First-principles data

Within r²SCAN, a neutral vacancy on the cobalt sublattice in hexagonal CoMoP₂ [P6₃/mmc] (32-site supercell) is found to have an avg. 1NN radial relaxation around the defect (+ outward, − inward) of 0.002 Å and a largest displacement of a host atom of 0.054 Å.

Within r²SCAN, a neutral vacancy on the silver sublattice (site 2 of 3) in tetragonal Ag₃InMg₄ [P4/mmm] (64-site supercell) is found to have an avg. 1NN radial relaxation around the defect (+ outward, − inward) of -0.015 Å and a largest displacement of a host atom of 0.054 Å.

Within r²SCAN, a neutral Sb vacancy (site 4 of 4) in InGa3Sb4 [P3m1] (32-atom cell) is found to have an avg. 1NN radial relaxation around the defect (+ outward, − inward) of -0.254 Å and a largest displacement of a host atom of 0.500 Å.

A neutral germanium antisite on the silicon site in tetragonal CaGeIr₂Si [P4/nmm] (30-site supercell) was studied in r²SCAN, where its avg. 1NN radial relaxation around the defect (+ outward, − inward) equals 0.050 Å and its largest displacement of a host atom equals 0.115 Å.

A neutral vacancy on the palladium sublattice (next to 6 Ga and 3 U) in trigonal GaPdU [P31m] (27-site supercell) was studied in GGA-PBEsol, where its avg. 1NN radial relaxation around the defect (+ outward, − inward) equals -0.094 Å and its largest displacement of a host atom equals 0.200 Å.

A neutral vacancy on the zirconium sublattice in tetragonal In₃Zr [I4/mmm] (36-site supercell) was studied in r²SCAN, where its avg. 1NN radial relaxation around the defect (+ outward, − inward) equals -0.054 Å and its largest displacement of a host atom equals 0.210 Å.

A neutral vacancy on the bromine sublattice in vacancy-ordered double perovskite cesium tellurium bromide (36-site supercell) was studied in r²SCAN, where its avg. 1NN radial relaxation around the defect (+ outward, − inward) equals -0.202 Å and its largest displacement of a host atom equals 0.202 Å.

Within r²SCAN, a neutral vacancy on the aluminum sublattice in tetragonal AlCo₂Mn [P4/mmm] (32-site supercell) is found to have an avg. 1NN radial relaxation around the defect (+ outward, − inward) of -0.144 Å and a largest displacement of a host atom of 0.144 Å.

Within r²SCAN, a neutral vacancy on the rhodium sublattice (site 3 of 3) in orthorhombic GeRh₅Sc₆ [Immm] (24-site supercell) is found to have an avg. 1NN radial relaxation around the defect (+ outward, − inward) of -0.030 Å and a largest displacement of a host atom of 0.064 Å.

A neutral vacancy on the vanadium sublattice in tetragonal GeO₄V [I-4] (30-site supercell) was studied in r²SCAN, where its avg. 1NN radial relaxation around the defect (+ outward, − inward) equals 0.394 Å and its largest displacement of a host atom equals 0.850 Å.

Within r²SCAN, a neutral Hf vacancy (next to 12 Co, 1 Hf and 3 Nb) in Hf3NbCo8 [R3m] (36-atom cell) is found to have an avg. 1NN radial relaxation around the defect (+ outward, − inward) of -0.084 Å and a largest displacement of a host atom of 0.433 Å.

Within r²SCAN, a neutral barium antisite on the calcium site (next to 4 Ba, 6 Ca and 2 Sr) in triclinic Ba₃Ca₈Sr₃ [P-1] (28-site supercell) is found to have an avg. 1NN radial relaxation around the defect (+ outward, − inward) of 0.075 Å and a largest displacement of a host atom of 0.101 Å.

A neutral sulfur antisite on the selenium site (site 1 of 6) in trigonal Pt₃S₂Se₆Zr [P3m1] (36-site supercell) was studied in r2SCAN+D3(BJ), where its avg. 1NN radial relaxation around the defect (+ outward, − inward) equals -0.039 Å and its largest displacement of a host atom equals 0.048 Å.

A neutral vacancy on the cobalt sublattice in tetragonal CoGeHf [P4/nmm] (24-site supercell) was studied in r²SCAN, where its avg. 1NN radial relaxation around the defect (+ outward, − inward) equals -0.025 Å and its largest displacement of a host atom equals 0.138 Å.

Within r²SCAN, a neutral calcium antisite on the iridium site in orthorhombic CaIrMg₄ [Pmma] (24-site supercell) is found to have an avg. 1NN radial relaxation around the defect (+ outward, − inward) of 0.274 Å and a largest displacement of a host atom of 0.585 Å.

Within r²SCAN, a neutral indium antisite on the gallium site (site 1 of 2) in tetragonal AlGa₂InP₄ [I-4] (40-site supercell) is found to have an avg. 1NN radial relaxation around the defect (+ outward, − inward) of 0.145 Å and a largest displacement of a host atom of 0.146 Å.

Within r²SCAN, a neutral vacancy on the germanium sublattice (next to 1 Si and 3 Sn) in rhombohedral Ge₄Si₉Sn [R3m] (42-site supercell) is found to have an avg. 1NN radial relaxation around the defect (+ outward, − inward) of -0.350 Å and a largest displacement of a host atom of 0.439 Å.

Within r²SCAN, a neutral vacancy on the nickel sublattice (12-fold site) in tetragonal GaNi₇P₂ [I4/mmm] (50-site supercell) is found to have an avg. 1NN radial relaxation around the defect (+ outward, − inward) of -0.012 Å and a largest displacement of a host atom of 0.034 Å.

Within r²SCAN, a neutral palladium antisite on the platinum site (site 1 of 4) in tetragonal AuPd₂Pt₉ [P4/mmm] (24-site supercell) is found to have an avg. 1NN radial relaxation around the defect (+ outward, − inward) of 0.004 Å and a largest displacement of a host atom of 0.025 Å.

A neutral vacancy on the germanium sublattice (site 4 of 11) in orthorhombic Ge₁₅Sn [Amm2] (32-site supercell) was studied in r²SCAN, where its avg. 1NN radial relaxation around the defect (+ outward, − inward) equals -0.236 Å and its largest displacement of a host atom equals 0.258 Å.

A neutral molybdenum antisite on the aluminum site (site 2 of 4) in trigonal Al₉CuMoW [P312] (36-site supercell) was studied in r²SCAN, where its avg. 1NN radial relaxation around the defect (+ outward, − inward) equals 0.012 Å and its largest displacement of a host atom equals 0.036 Å.

A neutral vacancy on the bromine sublattice (site 1 of 2) in rhombohedral Ag₂Br₆NaSb [R3] (30-site supercell) was studied in r²SCAN, where its avg. 1NN radial relaxation around the defect (+ outward, − inward) equals 0.149 Å and its largest displacement of a host atom equals 0.548 Å.

Within r²SCAN, a neutral Bi-on-Fe antisite in FeBiO4 [Cmmm] (24-atom cell) is found to have an avg. 1NN radial relaxation around the defect (+ outward, − inward) of 0.128 Å and a largest displacement of a host atom of 0.163 Å.

Within r²SCAN, a neutral vacancy on the nitrogen sublattice (next to 3 Ge and 1 Si) in rhombohedral Ge₄N₈SiZr [R3m] (28-site supercell) is found to have an avg. 1NN radial relaxation around the defect (+ outward, − inward) of 0.151 Å and a largest displacement of a host atom of 0.602 Å.

A neutral Ni vacancy in Hf4NiAl [P4/mcc] (24-atom cell) was studied in r²SCAN, where its avg. 1NN radial relaxation around the defect (+ outward, − inward) equals 0.015 Å and its largest displacement of a host atom equals 0.064 Å.

A neutral yttrium antisite on the bismuth site (site 2 of 4) in tetragonal Bi₈Rh₃Y₄ [P-4m2] (30-site supercell) was studied in r²SCAN, where its avg. 1NN radial relaxation around the defect (+ outward, − inward) equals 0.033 Å and its largest displacement of a host atom equals 0.261 Å.

A neutral Ni-on-P antisite (5-fold site) in Ca2Ni3P4 [P-4m2] (36-atom cell) was studied in r²SCAN, where its avg. 1NN radial relaxation around the defect (+ outward, − inward) equals 0.066 Å and its largest displacement of a host atom equals 0.090 Å.

Within r²SCAN, a neutral vacancy on the calcium sublattice in tetragonal Ca₄GaSb [P4/mmm] (24-site supercell) is found to have an avg. 1NN radial relaxation around the defect (+ outward, − inward) of -0.103 Å and a largest displacement of a host atom of 0.293 Å.

Within r²SCAN, a neutral zinc antisite on the platinum site (5-fold site) in tetragonal Ba₂Pt₃Si₄Zn [P-4m2] (30-site supercell) is found to have an avg. 1NN radial relaxation around the defect (+ outward, − inward) of 0.172 Å and a largest displacement of a host atom of 0.263 Å.

A neutral sulfur antisite on the molybdenum site (site 2 of 2) in monoclinic Mo₂NbS₈V [Cm] (24-site supercell) was studied in r2SCAN+D3(BJ), where its avg. 1NN radial relaxation around the defect (+ outward, − inward) equals 0.075 Å and its largest displacement of a host atom equals 0.192 Å.

A neutral vacancy on the zirconium sublattice (14-fold site) in hexagonal In₂MnZr₆ [P-62m] (27-site supercell) was studied in r²SCAN (remark: doubtful: the result may have an error that comes from the set-up or the analysis), where its avg. 1NN radial relaxation around the defect (+ outward, − inward) equals -0.134 Å.

Within r²SCAN, a neutral indium antisite on the titanium site in cubic InPtTi₆ [Pm-3] (32-site supercell) is found to have an avg. 1NN radial relaxation around the defect (+ outward, − inward) of 0.039 Å and a largest displacement of a host atom of 0.163 Å.